First-principles data

formula & space group & system & experiment & method & remark & result \\
\hline
SnO2 (stannic oxide) & I-42d & - & SnO2 (tetragonal, P42/mnm): formation enthalpy = -577.63 kJ/mol (298 K) & revPBE & doubtful: it includes the strain energy of another functional's geometry & enthalpy of formation -1.1 eV per atom \\
alpha-gallium orthoarsenate & P3121 & +3% biaxial strain parallel to (11-20), zero out-of-plane strain & - & PBE0@PBE & - & calculated E_gap 5.5 eV \\
Eu2SnTiO6 & P4/mmm & - & - & r2SCAN meta-GGA & - & maximum atom-resolved spin moment 6.498 Bohr magnetons \\
β-tin(IV) nitride & P63/m & - & - & PET-MAD-S 1.6 (machine-learned potential) & - & enthalpy of formation 0.2 eV per atom \\
Ba2SnTiO6 & P4/mmm & at 4 GPa & - & HSE06 hybrid DFT & - & calculated minimum direct energy gap 3.474 eV \\
Na2CrO3 & Fddd & - & - & r2SCAN meta-GGA & - & magnetic moment 0.0 Bohr magnetons per atom \\
CuS (copper monosulfide) & P42/mmc & uniaxial [100] strain of -0.8% & - & DFT (PBEsol) & - & density of states within about 0.2 eV of the Fermi energy 0.380 states/eV per atom; ⟨v_F⟩ 6.385 10⁵ m/s; ΔE vs. the undeformed cell 0.529 meV per atom \\
InGaAl4P6 & C222 & +1.5% axial strain along [010] at fixed cross-section & - & DFT (PBEsol) & doubtful & electron effective mass 0.36 m0 \\
MoSSe & P-6m2 & -2.4% biaxial strain parallel to (0001), zero out-of-plane strain & - & GFN1-xTB (tight binding) & doubtful: it relaxed to a cell whose proportions differ from the given one's by over 8% & ΔE vs. the undeformed cell 12.20 meV per atom; average in-plane stress (σ_xx + σ_yy)/2 (tensile > 0) -4.484 GPa \\
ordered Hf0.25Zr0.75O2 & Amm2 & - & - & vdW-DF-cx & doubtful & harmonic average of the effective mass of holes over crystal directions 1.570 m0 \\
As2Te3 & - & sheet, +1.5% uniaxial strain along a shortest lattice vector, other dimensions held & - & PET-MAD-S 1.6+D3(BJ) (machine-learned potential) & without LO-TO splitting & highest Γ-point phonon frequency 210 1/cm \\
MoSi2-type Zr2Pd & I4/mmm & - & - & PET-OMat-S (machine-learned potential) & - & G_VRH 41.46 GPa; Young's modulus (Voigt–Reuss–Hill average) 111.2 GPa; elastic tensor component C11 179.1 GPa; elastic tensor component C12 92.48 GPa; elastic tensor component C13 97.64 GPa; elastic tensor component C33 131.5 GPa \\